Simulation summary

- Li2TaNbO6 in R3, +1.5% shear strain between [11-20] and [0001]: PET-MAD-S 1.6 (machine-learned potential) energy relative to the unstrained cell 0.459 meV/atom, shear stress 0.996 GPa
- trigonal W3Ti3Nb2N8 in P3m1, #156, under biaxial strain of +3% in the (0001) plane, other dimensions fixed: DFT (r2SCAN) density of states within about 0.4 eV of the Fermi level 0.348 states/eV per atom, energy relative to the unstrained cell 42.38 meV/atom, mean in-plane stress, positive in tension 21.08 GPa
- trigonal SbVSe4 in P3m1, #156: revPBE density of states within about 0.2 eV of the Fermi level 0.576 states/eV per atom, spin polarisation near the Fermi level 41.34 %, largest spin moment on one atom 1.256 μB
- L10 NiFe in P4/mmm, #123, -3% [110] uniaxial strain: EAM (force field) lowest optical phonon at the zone centre (negative if imaginary) 313.9 cm⁻¹
- orthorhombic Ti4CN3 in Pmmm, #47: GFN1-xTB (tight binding) bulk modulus 242 GPa
- wurtzite AlP in P6_3mc, #186: CHGNet 0.3.0 (machine-learned potential) shear modulus (Hill average) 8.27 GPa, Young's modulus (Hill average) 24.01 GPa, elastic constant C11 95.43 GPa, elastic constant C12 83.58 GPa, elastic constant C13 70.03 GPa, elastic constant C33 99.18 GPa
- trigonal ordered Ge0.25Si0.75O2 in P312, #149: DFT (PBEsol) (remark: doubtful) hole mass (harmonic mean over directions) 2.134 m_e
- cubic Fe in Fm-3m, #225: r²SCAN+rVV10 (remark: doubtful) calculated band gap 0.00 eV; vs measured: Fe (phase not stated): band gap 0 eV (a metal, no gap)